* ordered W0.5Mo0.5O3, 2D form, ε_biax = +1.5% in plane: DFT (r2SCAN) calculated energy band gap 0.26 eV
* ordered In0.5Ga0.5P (Pmn2_1), -2.25% biaxial (001) strain at constant perpendicular cell length: DFT (r2SCAN) lowest ω_opt(Γ) (< 0 if imaginary) 60.80 cm⁻¹, average ε_∞ 9.347, direction-averaged n(0) 3.057
* NbWS2Te2 (P3m1), uniaxially strained by -1% along [11-20]: rev-vdW-DF2 DOS(E_F) 0.848 states/eV per atom, elastic strain energy 0.991 meV per atom, uniaxial stress σ (positive in tension) -1.388 GPa
* Ti2PdZn (P4/mmm), -1% biaxial strain in the (001) plane: PET-OMAD-S (machine-learned potential) (remark: doubtful: it relaxed to a cell whose proportions differ from the given one's by over 8%) elastic strain energy 0.435 meV per atom, average of the two in-plane principal stresses (tension taken as positive) -0.429 GPa
* ordered TiSi0.5Ge0.5 (Pmma): DFT (PBEsol) bulk modulus K 116 GPa
* molybdenum ditelluride, 2D form, ε_biax = +1% in plane: PET-OMat-S (machine-learned potential) lowest ω_opt(Γ) (< 0 if imaginary) 114.2 cm⁻¹
* MgH4O2Cl2 (C2/m): hybrid DFT (HSE06) calculated energy band gap 6.81 eV
* GaIn4AlTe3Se3, 2D form: DFT (PBEsol) (remark: doubtful) harmonic mean of the directional hole effective masses 3.003 m_e
* PdAgCoIn (P3m1): DFT (PBE) calculated energy band gap 0.00 eV
* TlZn3PAs2 (P-6m2), -0.5% (0001) biaxial strain: WC N(E) within ~0.2 eV of E_F 0.427 states/eV per atom
* MoTaS4 (P-6m2), +1% (0001) biaxial strain: PBE+D3(BJ) cell parameter a 3.258 Å, cell length c 11.97 Å, density 6.112 g cm⁻³, mean nearest-neighbour (NN) spacing 2.440 Å, minimum first-shell coordination distance d_min of Mo 2.423 Å, distance from molybdenum to the furthest atom in its first coordination sphere 2.423 Å
* SiCO4 (P2), -3.6% (010) biaxial strain: CHGNet 0.3.0 (machine-learned potential) V/N 9.5 Å³ per atom
* ordered Cs0.5K0.5SnCl3 (P4/mmm): HSE06@PBE calculated smallest direct gap 1.037 eV
* Ga2InB2P5 (I-4m2), -1% (001) biaxial strain: PET-OMAD-S (machine-learned potential) elastic strain energy 1.942 meV per atom, average of the two in-plane principal stresses (tension taken as positive) -1.835 GPa
* Al3Cu2Pt (P4/mmm): EAM (force field) (remark: without LO-TO splitting) highest Γ-point phonon frequency 288 cm⁻¹
* scandium(III) oxide (R-3c), at p = 6 GPa: DFT (PBEsol) cell parameter a 5.281 Å, cell length c 13.94 Å, density 4.081 g cm⁻³, mean nearest-neighbour (NN) spacing 2.039 Å, minimum first-shell coordination distance d_min of Sc 2.039 Å, distance from scandium to the furthest atom in its first coordination sphere 2.166 Å [lab value: Sc2O3 (Ia-3) at ambient pressure: density = 3.864 g/cm³ (powder, given as specific gravity)]
* InHgCs2Br6 (P4/mmm), at the lattice parameters of Cs2AuInBr6: optB88-vdW (remark: doubtful) N(E) within ~0.2 eV of E_F 0.097 states/eV per atom
* HfCo2Si2 (I4/mmm): DFT (PBEsol) E_form -0.84 eV/atom
* spinel Rh2MgO4 (Fd-3m), uniaxially strained by -3% along [001]: PET-OMat-S (machine-learned potential) elastic strain energy 3.738 meV per atom, uniaxial stress σ (positive in tension) -3.198 GPa
* Ga4TeSe2S (P3m1): GW (G₀W₀@PBE) calculated smallest direct gap 1.109 eV
* Ge2Ga2Te5 (P-3m1): DFT (PBE) (remark: doubtful: it includes the strain energy of another functional's geometry) E_form -0.12 eV/atom
* Hf2Si3C4Ge (R3m): rev-vdW-DF2 V/N 13.7 Å³ per atom
* In5AlN4P2 (Cm): MACE-MPA-0+D3(BJ) (machine-learned potential) E_form -0.17 eV/atom
* VFeRu2 (Fm-3m): DFT (PBEsol) calculated energy band gap 0.00 eV
* Pt3Pd3FeMn (P2/m): WC net spin moment 1.07 μB per atom
* TiO2(B) (C2/m), +2.4% biaxial strain in the (001) plane: DFT-LDA (remark: doubtful) harmonic mean of the directional hole effective masses 4.259 m_e [lab value: unstrained TiO2 (anatase, I41/amd): hole mass = 0.8 m_e]
* barium hexafluorogermanate (R-3m): TPSS calculated smallest direct gap 6.154 eV
* AlIn5N6 (P-4m2), +2.25% biaxial (001) strain at constant perpendicular cell length: DFT (PBEsol) elastic strain energy 12.76 meV per atom, average of the two in-plane principal stresses (tension taken as positive) 6.434 GPa
* ZnCo6GeC2 (P4/mmm): DFT-LDA (remark: without LO-TO splitting) highest Γ-point phonon frequency 821 cm⁻¹
* Na2TaNbO6 (P4/mmm), +1.2% uniaxial strain along [110]: PET-OMat-S (machine-learned potential) elastic strain energy 1.274 meV per atom, uniaxial stress σ (positive in tension) 2.657 GPa
* ZnPb2Se2Te (Immm): MACE-MPA-0 (machine-learned potential) E_form -0.39 eV/atom
* ordered In0.75Ga0.25P (P-43m): PBEsol+D3(BJ) E_form -0.18 eV/atom